First-principles data

Formula  System  Functional  Result
transition state of the gas-phase abstraction Hf(N(CH3)2)3Cp + H → Hf(CH3NCH2)(N(CH3)2)2Cp + H2  reaction path with 2S+1 = 2  ωB97X-D3(BJ)  C-H distance (breaking bond) 1.22 Å; C-H Mayer bond order (breaking bond) 0.69; H-H distance (forming bond) 1.16 Å; H-H Mayer bond order (forming bond) 0.25
gas-phase abstraction Rh(EtCp)(cod) + CH3 → Rh(cyclo[C(CH2CH2)CHCHCHCH])(cod) + CH4  cod: 1,5-cyclooctadiene  ωB97X-D3(BJ)  C-H distance (new bond in the second product) 1.10 Å; C-H Mayer bond order (new bond in the second product) 1.00; Hirshfeld charge on the C in the second product -0.17 e
transition state of the gas-phase oxidative addition Rh(Me-amd)(CO) + CH4 → RhH(Me-amd)(CH3)(CO)  singlet path; Me-amd: N,N'-dimethylacetamidinate  ωB97X-D3(BJ)  C-H distance (breaking bond) 1.66 Å; C-H Mayer bond order (breaking bond) 0.26; Rh-C distance (forming bond) 2.09 Å; Rh-C Mayer bond order (forming bond) 0.80; Rh-H distance (forming bond) 1.53 Å; Rh-H Mayer bond order (forming bond) 0.76
transition state of the gas-phase abstraction Ni(dmap)2 + CH3 → Ni(CH3N(CH3)CH2CH(CH2)O)(dmap) + CH4  doublet path; dmap: 1-dimethylamino-2-propoxide  ωB97X-D3(BJ)  C-H distance (breaking bond) 1.32 Å; C-H Mayer bond order (breaking bond) 0.53; C-H distance (forming bond) 1.36 Å; C-H Mayer bond order (forming bond) 0.54
the product complex of the gas-phase abstraction Ir(Me-amd)(CO)2 + O → Ir(CH3NC(CH3)NCH2)(CO)2 + OH  triplet; Me-amd: N,N'-dimethylacetamidinate  ωB97X-D3(BJ)  C-H distance (bond that the reaction breaks) 4.32 Å; C-H Mayer bond order (bond that the reaction breaks) 0.00; O-H distance (bond that the reaction forms) 0.96 Å; O-H Mayer bond order (bond that the reaction forms) 0.97
gas-phase abstraction Mo(PhEt)2 + CH3 → Mo(cyclo[C(CHCH3)CHCHCHCHCH])(PhEt) + CH4  PhEt: ethylbenzene  ωB97X-D3(BJ)  C-H distance (reacting bond in the first reactant) 1.10 Å; C-H Mayer bond order (reacting bond in the first reactant) 0.94; Hirshfeld charge on the Mo in the first reactant 0.24 e; Hirshfeld charge on the C at the reaction site in the first reactant -0.07 e
gas-phase oxidative addition of CH4 to Ru(C6H6) to form RuH(C6H6)(CH3)  -  ωB97X-D3(BJ)  C-H distance (broken bond, in the product) 2.37 Å; C-H Mayer bond order (broken bond, in the product) 0.05; Ru-C distance (new bond in the product) 2.05 Å; Ru-C Mayer bond order (new bond in the product) 0.99; Ru-H distance (new bond in the product) 1.60 Å; Ru-H Mayer bond order (new bond in the product) 0.89
gas-phase abstraction Ni(EtCp)2 + CH3 → Ni(cyclo[C(CHCH3)CHCHCHCH])(EtCp) + CH4  -  ωB97X-D3(BJ)  C-H distance (reacting bond in the first reactant) 1.10 Å; C-H Mayer bond order (reacting bond in the first reactant) 0.94; Hirshfeld charge on the Ni in the first reactant 0.22 e; Hirshfeld charge on the C at the reaction site in the first reactant -0.07 e
product complex of the gas-phase abstraction Si(CH3)3(N(CH3)2) + F → Si(CH3)3(N(CH2)(CH3)) + HF  in the doublet electronic state  ωB97X-D3(BJ)  C-H distance (bond that the reaction breaks) 1.81 Å; C-H Mayer bond order (bond that the reaction breaks) 0.22; F-H distance (bond that the reaction forms) 0.97 Å; F-H Mayer bond order (bond that the reaction forms) 0.84
transition state for the gas-phase abstraction reaction Al(CH3)2Cl + F → Al(CH2)(CH3)Cl + HF  reaction path with 2S+1 = 2  ωB97X-D3(BJ)  C-H distance (breaking bond) 1.65 Å; C-H Mayer bond order (breaking bond) 0.29; F-H distance (forming bond) 1.04 Å; F-H Mayer bond order (forming bond) 0.64
the reactant complex of the gas-phase abstraction Co(tmeda)Cl2 + Cl → Co(CH3N(CH2)CH2CH2N(CH3)CH3)Cl2 + HCl  triplet; tmeda: tetramethylethylenediamine  ωB97X-D3(BJ)  C-H distance (bond that the reaction breaks) 1.09 Å; C-H Mayer bond order (bond that the reaction breaks) 0.94; Cl-H distance (bond that the reaction forms) 2.52 Å; Cl-H Mayer bond order (bond that the reaction forms) 0.03
gas-phase abstraction Rh(EtCp)(CO)2 + Br → Rh(cyclo[C(CHCH3)CHCHCHCH])(CO)2 + HBr  -  ωB97X-D3(BJ)  C-H distance (reacting bond in the first reactant) 1.10 Å; C-H Mayer bond order (reacting bond in the first reactant) 0.94; Hirshfeld charge on the Rh in the first reactant 0.21 e; Hirshfeld charge on the C at the reaction site in the first reactant -0.07 e